Calculated properties

* orthorhombic Rh₂TaB₄ [#71]: SevenNet-0 (machine-learned potential) (remark: doubtful: it relaxed to a cell whose proportions differ from the given one's by over 8%) softest optical mode frequency at q = 0 (negative if unstable) -156.5 cm-1
* tetragonal Nb₂Se [#129]: HSE06+D3(BJ) softest optical mode frequency at q = 0 (negative if unstable) 64.95 cm-1
* hexagonal HfTi₂C [#194]: PBEsol softest optical mode frequency at q = 0 (negative if unstable) 28.26 cm-1
* tetragonal AgCo [#129]: LDA softest optical mode frequency at q = 0 (negative if unstable) 96.49 cm-1
* hexagonal PuGe₂ [#191]: MACE-MPA-0 (machine-learned potential) (remark: not the ground state) softest optical mode frequency at q = 0 (negative if unstable) -33.10 cm-1
* MgZrRhIn [F-43m]: PBEsol softest optical mode frequency at q = 0 (negative if unstable) 144.2 cm-1
* monoclinic Cu₂HgCdMg₄Se₈ [#6]: PET-MAD-S 1.6 (machine-learned potential) softest optical mode frequency at q = 0 (negative if unstable) 18.58 cm-1
* orthorhombic Ga₂SnTi₅O₂ [#38]: PBEsol softest optical mode frequency at q = 0 (negative if unstable) 26.75 cm-1
* tetragonal Cu₅VNb₄ [#123]: SevenNet-l3i5 (machine-learned potential) softest optical mode frequency at q = 0 (negative if unstable) 55.42 cm-1
* monoclinic Zn₄CuAu [#12]: PBEsol softest optical mode frequency at q = 0 (negative if unstable) 85.55 cm-1
* tetragonal SnZnCdSe₄ [#82]: PET-OMat-S (machine-learned potential) softest optical mode frequency at q = 0 (negative if unstable) 56.24 cm-1
* orthorhombic NiW₅ [#65]: SevenNet-l3i5 (machine-learned potential) softest optical mode frequency at q = 0 (negative if unstable) 47.20 cm-1